Computed values

Q: What does PBEsol give for Sc₆InN₇ (R3̄m) (biaxially strained by +4.5% in the (0001) plane, cell otherwise fixed) (remark: doubtful)?
A: The energy relative to the unstrained cell is 67.73 meV/atom.